{"formula": "Ba4CaGe2Bi", "sg": "I4/mcm", "xc": "r2SCAN", "density ρ [g cm⁻³]": 5.10, "formation energy ΔE_cp relative to the most competing phases [meV/atom]": 55, "E_coh [eV atom⁻¹]": 3.34, "DOS at E_F [per eV per atom]": 0.21}
{"formula": "double perovskite SmBa2SbO6", "xc": "r2SCAN", "density ρ [g cm⁻³]": 6.86, "formation energy ΔE_cp relative to the most competing phases [meV/atom]": -90, "measured": "density = 6.901 g/cm³"}
{"formula": "Pd9Zn3B", "sg": "P-3m1", "xc": "r2SCAN", "density ρ [g cm⁻³]": 10.46, "formation energy ΔE_cp relative to the most competing phases [meV/atom]": 45, "E_coh [eV atom⁻¹]": 4.02, "DOS at E_F [per eV per atom]": 0.67}
{"formula": "TiTa6V12WS38", "sg": "P1", "xc": "r2SCAN", "density ρ [g cm⁻³]": 4.65, "formation energy ΔE_cp relative to the most competing phases [meV/atom]": 16, "E_coh [eV atom⁻¹]": 5.09, "DOS at E_F [per eV per atom]": 0.05}